Calculated properties

YPt3As(100) surface in I4mm, #107, 8.0 Å slab
functional: r2SCAN+SOC
DOS near EF (about ±0.2 eV): 0.621 states/eV per atom